Calculated properties

| Compound | Symmetry | Case | Functional | Remark | Result |
|---|---|---|---|---|---|
| orthorhombic Pd4Sb4Sr3 | Immm | - | DFT (r2SCAN) | - | crystallographic density Dx 6.94 g/cm³; E_compound − E_competing phases -1 meV/atom; E_coh 3.84 eV atom⁻¹; total DOS at the Fermi energy 0.41 per eV per atom |
| Li8Ta7MoO24 | Cm | - | DFT (r2SCAN) | the magnetic order is undecided | maximum local magnetic moment 0.44 Bohr magnetons; μ_0M_s 0.03 T; ferromagnetic stabilization energy relative to the lowest competing magnetic order 0.0 meV per magnetic atom |
| tetragonal Pb2ZrTiO6 (PZT 50/50) | P4mm | - | hybrid DFT (HSE06) | - | atomic volume 13.8 Å³ per atom |
| monoclinic Mo15Se19Tl3 | P21/m | (001) surface, slab: large | RPBE | - | RPBE adsorption energy of H -0.01 eV |
| monoclinic InO9V3 | C2/c | - | r²SCAN+rVV10 | - | formation energy -2.39 eV atom⁻¹ |
| monoclinic HfNTi2 | C2/m | - | DFT (r2SCAN) | - | magnetization M 0.00 Bohr magnetons per atom |
| monoclinic N3PSi | Cc | - | DFT (r2SCAN) | - | atomic volume 11.2 Å³ per atom |
| hexagonal Fe3GeTa2 | P63/mmc | - | DFT (r2SCAN) | - | formation energy -0.24 eV atom⁻¹ |